First-principles data

Within DFT (r2SCAN), the (10-2) surface of AgPtO2 (P2/m) (remark: may be polar) is found to have a surface energy of 1.00 J/m².